Computed values

* V2Cl (space group C222), (001) surface, 23.0 Å film: PET-OMAD-S (machine-learned potential) surface energy σ 3.97 J m-2
* In$_{3}$GaSb$_{4}$ (space group Amm2): WC (remark: doubtful: it includes the strain energy of another functional's geometry) ΔH$_{f}$ -0.07 eV per atom
* HfZrC$_{2}$ (100) (space group P4/nmm), 8.2 Å film: PBE (remark: doubtful: it includes the strain energy of another functional's geometry) surface energy σ 3.46 J m-2
* PtPdSi (space group I$\bar{4}$m2), neutral Pd vacancy defect (Vac$_{\mathrm{Pd}}$), 24-atom cell, from the pure elements: AM05 (remark: doubtful: it includes the strain energy of another functional's geometry) formation energy 1.87 eV
* Si2CGe (space group R3m), (11-20) surface, 8.3 Å film: revPBE+D3(BJ) (remark: doubtful: it includes the strain energy of another functional's geometry) surface energy σ 0.90 J m-2
* TiAl2 (space group I41/amd), (001) surface, 6.1 Å film: PBE surface energy σ 1.58 J m-2
* 2H-tin(IV) sulfide, freestanding sheet, 3 layers: PBE+D3(BJ) conduction-band effective mass 0.39 m_e
* SnSiGe$_{2}$ (space group Pmn2$_{1}$), neutral Sn vacancy defect (Vac$_{\mathrm{Sn}}$), 32-atom cell: r2SCAN density of electronic states g(E) within roughly 0.4 eV on either side of the Fermi level 0.201 states/eV per atom
* CdZn$_{5}$S$_{3}$Se$_{3}$ (space group Cm): LDA conduction-band effective mass 0.12 m_e
* Sc$_{3}$InN$_{4}$ (space group Cmmm), neutral Sc vacancy defect (Vac$_{\mathrm{Sc}}$) (site 2 of 2), 32-atom cell: PBEsol mean outward relaxation of the nearest neighbours around the defect 0.140 Å, maximum host-atom displacement 0.152 Å
* B2NP (space group R3m): PBEsol ΔH$_{f}$ -0.35 eV per atom
* ZrSiC$_{2}$ (space group P3m1), C-site N (N$_{\mathrm{C}}$) (site 2 of 6), 1 in 24: PET-OMat-S (machine-learned potential) substitution energy E$_{sub}$ -1.51 eV
* wurtzite gallium(III) arsenide (11$\bar{2}$0), 10.1 Å film: RPBE E$_{vac}$ − E$_{CBM}$ 3.85 eV; vs experimental value: GaAs (cubic, F-43m): electron affinity = 4.07 eV
* SrPd$_{2}$BiP (110) (space group I4mm), 4.4 Å film: MACE-MPA-0 (machine-learned potential) surface energy σ 0.53 J m-2
* BaAg$_{2}$S$_{2}$ (11$\bar{2}$0) (space group P$\bar{3}$m1), 8.8 Å film: PBE surface energy σ 0.39 J m-2
* InGaSe$_{2}$ (space group P6$_{3}$mc), freestanding sheet, 3 layers: PBE+D3 (remark: doubtful) IP 5.18 eV